HBr adsorbed on AlN(0001), with three F for every four top Al atoms, coverage 1.00 per nm², reacted: split into Br (on Al) and H (on F), 1 Br-H bond opened by HSE06-D3//r2SCAN+rVV10 (remark: not checked against measurements; the slab has an unscreened polarization field; other products may be lower) → reactive adsorption energy from the gas (negative if exothermic) -1.46 eV